Task: estimate the r2SCAN result for tetragonal MoRh2Cu [I4/mmm, No. 139].
Answer: mean interband ε2 from 800 to 2500 nm 42

Task: estimate the r2SCAN+rVV10 result for monoclinic Cs2PbS2 [P2_1/c, No. 14].
Answer: energy of formation -1.08 eV/atom

Q: What does r2SCAN give for Zr4Ni2Al5 [P2/m]?
A: The resistivity times mean free path along worst axis is 33.4 ×10⁻¹⁶ Ω m².

Task: estimate the r2SCAN result for orthorhombic Yb3Sn5 [Cmcm, No. 63].
Answer: mean Bader basin volume (Yb) 18.1 Å³ and mean Bader basin volume (Sn) 31.4 Å³

Task: estimate the r2SCAN result for cubic ScHfZnAl [F-43m, No. 216].
Answer: colour CIELAB (L*) 79, colour CIELAB (a*) 2, colour CIELAB (b*) 1 and colour CIELAB (C*) 3

Task: estimate the r2SCAN result for monoclinic Pb2(CN2)Cl2 [C2/m, No. 12].
Answer: nearest neighbours (C–N) 1.23 Å, nearest neighbours (Pb–N) 2.53 Å and nearest neighbours (Pb–Cl) 2.95 Å

Task: estimate the r2SCAN+rVV10 result for C7H5N [C2/c].
Answer: energy above hull 366 meV/atom, cohesive energy 5.21 eV/atom and density 1.33 g/cm³

Task: estimate the r2SCAN+rVV10 shifted to the HSE06 gap result for monoclinic SrSe2 [C2/c, No. 15].
Answer: refractive index at long wavelengths 2.77, electronic permittivity 7.65, refractive index at 589 nm 3.97, birefringence at long wavelengths 1.355, birefringence at 589 nm 3.401 and onset of direct absorption at 1 per μm 1.81 eV

Task: estimate the r2SCAN+U result for monoclinic CoV(PO4)2 [P2_1/m, No. 11].
Answer: elastic constant (C44) 49.3 GPa, elastic constant (C55) 46.5 GPa, elastic constant (C66) 42.0 GPa, elastic constant (C15) -12.5 GPa, elastic constant (C25) -0.6 GPa and elastic constant (C35) -27.5 GPa

Q: What does r2SCAN+rVV10 give for C6H6O2S [P21/c]?
A: The elastic constant (C11) is 20.1 GPa, the elastic constant (C12) is 13.9 GPa, the elastic constant (C13) is 8.6 GPa, the elastic constant (C22) is 18.2 GPa, the elastic constant (C23) is 7.1 GPa and the elastic constant (C33) is 29.9 GPa.

Task: estimate the r2SCAN result for monoclinic Ni3Cu4Zn2 [C2/m, No. 12].
Answer: absorption of a small sphere in water (400 to 700 nm) 19 μm²/μm³ and absorption of a small sphere in water (700 to 1350 nm) 5.1 μm²/μm³

Task: estimate the r2SCAN result for Ba2Pd6InBi [C2/m].
Answer: interband ε2 (0.5 eV) 36, interband ε2 (0.75 eV) 32, interband ε2 (1 eV) 28, interband ε2 (1.25 eV) 19, interband ε2 (1.5 eV) 20 and interband ε2 (2 eV) 20

Task: estimate the r2SCAN+rVV10 result for rhombohedral Na2PtBr6 (sodium hexabromoplatinate(IV)) [R-3, No. 148].
Answer: bulk modulus 17 GPa

Q: What does r2SCAN+rVV10 give for rhombohedral Na4PmTm3Te8 [R-3m, No. 166]?
A: The energy of formation is -1.55 eV/atom.

Q: What does r2SCAN+U give for SrPu3V4O16 [P-4m2]?
A: The magnetisation is 0.47 T and the spin polarisation at Fermi level is 100 %.

Q: What does r2SCAN give for hexagonal Ca2VIr3 [P6_3/mmc, No. 194]?
A: The quadrupole coupling size (V) is 7.83 MHz and the highest NQR line (V) is 1.68 MHz.

Task: estimate the r2SCAN+rVV10 result for orthorhombic Rb2LiTaSe4 [Fddd, No. 70].
Answer: nearest neighbours (Ta–Se) 2.40 Å, nearest neighbours (Li–Se) 2.51 Å and nearest neighbours (Rb–Se) 3.58 Å

Task: estimate the r2SCAN+U result for monoclinic LiMn2F6 [C2, No. 5].
Answer: electrons per atom (filled shells, Mn 3d) 4.9, band centre from the valence band top (filled shells, Mn 3d) -3.12 eV, electrons per atom (filled shells, F 2p) 5.7 and band centre from the valence band top (filled shells, F 2p) -4.49 eV

Task: estimate the r2SCAN+rVV10 result for monoclinic Nb2PtSe4S2 [C2/m, No. 12].
Answer: field gradient Vzz (Nb) 4.14 ×10²¹ V/m², field gradient's asymmetry (Nb) 0.65, quadrupole coupling size (Nb) 32.1 MHz, highest NQR line (Nb) 5.16 MHz, field gradient Vzz (S) -1.15 ×10²¹ V/m² and field gradient's asymmetry (S) 0.95

Task: estimate the r2SCAN+rVV10 result for triclinic C26H32Cl2MnN4O2 [P-1, No. 2].
Answer: field gradient Vzz (Mn) -2.22 ×10²¹ V/m², field gradient's asymmetry (Mn) 0.79, quadrupole coupling size (Mn) 17.7 MHz, highest NQR line (Mn) 4.84 MHz, field gradient Vzz (O) -12.7 ×10²¹ V/m² and field gradient's asymmetry (O) 0.75

Q: What does r2SCAN give for orthorhombic Mg11Au4In9 [Cmmm, No. 65]?
A: The states at Fermi level with spin-orbit coupling is 0.34 per eV per atom.

Task: estimate the r2SCAN result for orthorhombic Hf5Rh6Pd [Immm, No. 71].
Answer: energy of formation -0.93 eV/atom

Q: What does r2SCAN give for tetragonal ZrPt7 [I4/mmm, No. 139]?
A: The states at the Fermi level per eV per atom of its element (Zr 4d) is 0.14 and the states at the Fermi level per eV per atom of its element (Pt 5d) is 0.99.

Task: estimate the r2SCAN result for tetragonal TiNbPd [P4/nmm, No. 129].
Answer: energy of formation -0.36 eV/atom

Q: What does r2SCAN shifted to the HSE06 gap + spin-orbit coupling give for rhombohedral KBiSe2 [R-3m, No. 166]?
A: The theoretical onset above band gap is 0.34 eV, the onset of direct absorption at 10 per μm is 1.82 eV, the direct absorption at 589 nm is 20 per μm and the efficiency of an ideal solar cell 0.5 μm thick by direct absorption is 22.7 %.

Task: estimate the r2SCAN result for orthorhombic ScNiPtCu [Pmmm, No. 47].
Answer: nearest neighbours (Pt–Cu) 2.67 Å and nearest neighbours (Sc–Ni) 2.67 Å

Q: What does r2SCAN give for tetragonal La2InAl2 [P4/mbm, No. 127]?
A: The width of hyperbolic range is 0.00 eV and the mean interband ε2 from 800 to 2500 nm is 37.

Q: What does r2SCAN+rVV10 give for monoclinic Y2AtCl2 [C2/m, No. 12]?
A: The nearest neighbours (Y–Cl) is 2.71 Å and the nearest neighbours (Y–At) is 3.25 Å.

Task: estimate the r2SCAN result for NiAu6Zn [P4/mmm].
Answer: interband ε2 (0.5 eV) 73, interband ε2 (0.75 eV) 37, interband ε2 (1 eV) 27, interband ε2 (1.25 eV) 21, interband ε2 (1.5 eV) 17 and interband ε2 (2 eV) 11

Q: What does HSE06 give for rhombohedral MgTe (magnesium telluride) [R3m, No. 160]?
A: The theoretical band gap is 3.35 eV.
In the lab, MgTe (phase not stated) shows a band gap of 3.5 eV (approximate).

Q: What does r2SCAN give for Ba2PdAg [P21/m]?
A: The interband ε2 (3 eV) is 8.7 and the interband ε2 (5 eV) is 2.5.

Task: estimate the r2SCAN result for orthorhombic Zr2Ni3P3 [Pnma, No. 62].
Answer: elastic constant (C44) 96.7 GPa, elastic constant (C55) 88.3 GPa and elastic constant (C66) 130 GPa